We ran PBEsol on HfZrTi2O8 [Pm] (+0.75% uniaxial strain along [010]) and found that its unit cell dimension a is 6.157 angstrom, its lattice parameter b is 3.879 angstrom, its c-axis lattice parameter is 9.274 angstrom, its D_calc is 3.699 g/cm3, its mean distance to the closest neighbouring atom is 1.894 angstrom and its shortest Ti–neighbor distance in the first coordination shell is 1.787 angstrom.